Computed values

orthorhombic Rh3Ir3Hf4 (Cmme) ((2+2) SL) was studied in DFT (r2SCAN), where its mean distance from Ir to its 14 nearest neighbours equals 2.985 Å.